Within rev-vdW-DF2//r2SCAN+rVV10, the reaction SiH2Cl2(g) → SiH2Cl* + Cl* (dissociative adsorption) at the two atoms of one dimer (bare Ge and bare Ge) on H-passivated Ge$_{0.875}$Sn$_{0.125}$(001)-2×1, except at the reaction site, pseudomorphic to Ge with −1.9% in-plane strain (2.56 nm² cell) (remark: not checked against measurements; one random arrangement of the alloy) is found to have an adsorption energy before reaction (negative if bound) of -0.41 eV and an energy of reaction, from isolated reactants to product of -1.21 eV. A calcium–silicon defect pair (CaAl–SiAl) in wurtzite aluminum nitride (charge 0, atom: N with 1 Si at 1.71 Å, 2 Al at 1.87 to 1.89 Å and 1 Ca at 2.23 Å, 1.7 Å from the defect) was studied in r2SCAN, where its net Bader charge on N in the ground state equals -2.31 e and its N Bader charge variation ΔQ with respect to the perfect lattice equals 0.09 e. Within DLPNO-CCSD(T)/CBS//B3LYP-D4 plus ωB97M-V/SMD solvation, the aqueous cleavage of the Ge-Si bond of Ge(SiH3)(OH)2-SiH3 (a cluster model of SiGe) by HF (1 further explicit water, etchant at 1 mol/L, direct path with no adduct) (remark: this method missed its lab check) is found to have a reactant-complex free energy at 25 °C, referenced to the free reactants of 21.0 kJ mol⁻¹, a free-energy barrier from the separated reactants for Ge–F bond formation and Ge–Si bond cleavage with hydrogen transfer at 25 °C of 203.5 kJ mol⁻¹ and a ΔG$_{PC}$ relative to isolated reactants (T = 25 °C) of -18.7 kJ mol⁻¹. the Sc-terminated ScSi(010) surface with one Sc atom at 4.8 Å depth replaced by H (axes c < a < b, H sits at the side of the vacancy, whose formation is included) was studied in RPBE on rescaled rev-vdW-DF2 geometries (remark: the same calculation in rev-vdW-DF2 missed its lab check on pure metals), where its energy to substitute H for Sc, with H from ½ H$_{2}$(g) and Sc returned to Sc(s) equals 3.05 eV. an MFM capacitor at V = 0 (film: Pca21 Hf$_{0.5}$Zr$_{0.5}$O$_{2}$ (001), both electrodes: Rh (111)) (8 cation planes thick, ordered alloy, fcc Rh strained to fit the film, abrupt single-domain model, polarization counted from cubic fluorite) was studied in TASK on r2SCAN+rVV10 geometries (remark: the same calculation in r2SCAN+rVV10 missed its lab check; the electrode is strained by up to 5.4%; includes any change in the interface's bonding), where its switching-induced shift of the electron injection barrier (P away from minus toward the electrode) equals -0.62 eV. Within r2SCAN on HSE06 geometries, tungsten substituting for indium (WIn) in IGZO (P2/m) (Ga and Zn ordered in rows, charge +2, spin 1/2, on the In site with 6 O at a mean 2.19 Å, about Ci symmetry, nucleus: W with 6 O at 1.92 to 2.04 Å, part of the defect and with the most spin) (remark: sensitive to the k-mesh) is found to have an integrated spin magnetization in the atom's Voronoi volume of 0.737 electrons. the gas-phase reaction WCl$_{5}$ + CH$_{3}$CH$_{2}$OH → W(CH$_{3}$CH$_{2}$O)Cl$_{4}$ + HCl was studied in transition-state theory with Eckart tunneling on PBE0-D3(BJ)//ωB97X-D3(BJ) (remark: the same calculation in ωB97M-V missed its lab check on rates; overstated, as the saddle lies below the reactants; strong spin-orbit coupling is left out), where its log10 k$_{HPL}$ at 100 °C (k in cm³/molecule/s) equals -12.6, its log10 k$_{HPL}$ at 200 °C (k in cm³/molecule/s) equals -13.0, its log10 k$_{HPL}$ at 300 °C (k in cm³/molecule/s) equals -13.2 and its log10 k$_{HPL}$ at 400 °C (k in cm³/molecule/s) equals -13.4. Within HSE06, a beryllium–iron defect pair (BeGa–FeGa) in wurtzite gallium nitride (in its lowest form at each charge) (remark: not checked against measurements) is found to have a lowest eigenvalue of the elastic dipole tensor in charge state -1, with the Fermi level at the VBM (positive for lattice expansion) of -8.3 eV, a middle eigenvalue of the elastic dipole tensor, charge state -1, E$_{F}$ at the valence band maximum (positive for lattice expansion) of -8.1 eV and a P$_{max}$(q = -1, E$_{F}$ = E$_{VBM}$), largest eigenvalue of the elastic dipole tensor (positive = expansion) of -6.2 eV. WS2 (P63/mmc) (2H polytype, in tension along [2-1-10], other stresses relaxed) was studied in r2SCAN+rVV10 (remark: the structure may change to another form before the highest stress), where its interatomic distance of the most elongated W-S neighbor pair at 17.2% strain in tension equals 2.505 Å, its interatomic distance of the most elongated W-S neighbor pair at 17.5% strain in tension equals 2.505 Å, its interatomic distance of the most elongated W-S neighbor pair at 17.8% strain in tension equals 2.509 Å, its interatomic distance of the most elongated W-S neighbor pair at 18.1% strain in tension equals 2.511 Å, its interatomic distance of the most elongated W-S neighbor pair at 18.8% strain in tension equals 2.515 Å and its interatomic distance of the most elongated W-S neighbor pair at 19.4% strain in tension equals 2.518 Å. Within rev-vdW-DF2, Si$_{3}$H$_{8}$* → SiH$_{3}$SiHSiH$_{3}$* + H* on Si-terminated TaSi$_{2}$(10$\bar{1}$2) with 11.8 Si/nm² preadsorbed (1.53 nm² cell) (remark: this method missed its lab check on clean surfaces' barriers) is found to have an intrinsic activation energy of the surface step, from the adsorbed reactant of 0.51 eV, an E$_{a}$ of the reverse step, with the products adsorbed apart as the reference of 1.69 eV and an apparent activation barrier, referenced to the gas-phase reactant of -0.16 eV. Within rev-vdW-DF2//r2SCAN+rVV10, acetylacetone (enol) adsorbed on bare tetragonal SrTiO3(001), TiO2-ended (coverage 0.83 per nm², reacted: split into C5H7O2 (on Ti) and H (on O), 1 O-H bond opened) (remark: the real surface's reconstruction is left out; other products may be lower) is found to have an energy of reactive adsorption from the gas phase, negative for exothermic adsorption of -2.09 eV. Chromium substituting for molybdenum (CrMo) in trimolybdenum silicide (Pm$\bar{3}$n) (rich limits set by the pure elements or spontaneous vacancies, ignoring other compounds) was studied in PBEsol on r2SCAN geometries (remark: not checked against measurements), where its Cr impurity formation energy in the Mo-rich limit, referenced to bulk Cr equals 0.24 eV and its Cr impurity formation energy in the Si-rich limit, referenced to bulk Cr equals -0.25 eV. A surface Al atom (bonded to 6 Al, and to F of the adsorbate; 0.3 Å above the adsorbate-free surface's top heavy atom) beside reacted SF6 (split into F3S (with no bond to the surface) and 3 × F (on Al)) on bare Al(111) (coverage 0.91 per nm²) was studied in r2SCAN ΔSCF on r2SCAN+rVV10 geometries (remark: its lab check passed, but had no case like this; other products may be lower), where its Al 2p3/2 core-level binding energy (CLBE, Fermi-level reference, aligned to one measured peak) equals 72.90 eV, its E$_{B}$(Al 2p3/2) − E$_{B}$(substrate Al 2p3/2) equals 0.25 eV, its ΔBE_initial(Al 2p3/2) vs. substrate peak equals -0.02 eV and its Al 2p3/2 XPS shift due to final-state effects, measured from the substrate's own peak equals 0.27 eV. the elementary step NH$_{3}$* + Cl* ⟶ NH$_{2}$* + HCl* on Cl-precovered Ir(111) at 7.8 Cl per nm² (1.03 nm² cell) was studied in RPBE//rev-vdW-DF2 (remark: the barrier may be too high, as the path starts above the reactants' lowest state; the layer rearranges into a higher form than its reference, and a lower one may exist; the search may have missed a lower arrangement of the layer; it binds differently on the clean surface), where its TS energy shift, covered minus clean surface, gas-referenced equals 0.32 eV. Within ωB97M-V/SMD//B3LYP-D4 with no outer waters, [InBr$_{2}$(H$_{2}$O)$_{4}$]+ in aqueous media (octahedral, singlet) is found to have a WBI(In–Br) of 0.76, a minimum indium–water Wiberg bond index of 0.26 and a greatest In–O$_{w}$ Wiberg index among the water ligands of 0.27. A zinc interstitial defect (Zn$_{\mathrm{i}}$) in B3 aluminum phosphide (charge +2, no free-carrier scattering) was studied in PBEsol (partly with r2SCAN force constants) + T-matrix and Boltzmann transport (remark: the same calculation in r2SCAN missed its lab check on dopants that give free carriers; the defect's scattering is probably a little low), where its defect concentration for a 10% reduction in lattice thermal conductivity at room temperature equals 5e+18 per cm³ and its defect concentration for a 50% reduction in lattice thermal conductivity at room temperature equals 8e+19 per cm³.